First-principles data

With Meep, on r²SCAN+rVV10, we obtain for MnZnGa (P63/mmc) a wire-grid polarisation extinction ratio for 365 nm light of 31.8 dB and a WGP transmittance at 365 nm of 67 %.
Calculations on CaPr2In3 (#123) with Meep, on r²SCAN yield a wire-grid polarisation extinction ratio for 365 nm light of 23.8 dB and a WGP transmittance at 365 nm of 68 %.